Compound  Space group  System  Theory  Remark  EA [eV]
C1 Sc2 Se1  No. 156  (11-20) surface, 7.6 Å slab  PBE  -  2.63
Bi1 Nb1 O4  No. 13  (0 1 0) surface, 17.2 Å slab  HSE06@PBE  -  3.77
Hf1 S1 Se1  No. 156  2D slab, 2 ML  r²SCAN  doubtful  5.00
zincospiroffite (Zn2Te3O8)  -  (0 0 1) surface, 5.8 Å slab  PBEsol  -  2.54
Al1 As3 Ga1 In1  No. 156  (11-20) surface, 4.2 Å slab  HSE06@PBE  -  3.38
Al3 Ga2 N1 P4  No. 8  (0 1 0) surface, 5.6 Å slab  PBE  -  4.93
TiSnS4  -  (110) film, about 8 Å thick (on the ordered crystal's own axes), with Se for the outermost S  r²SCAN  -  5.49
La1 Lu1 O3  No. 156  (11-20) surface, 5.6 Å slab  HSE06@PBE  -  1.29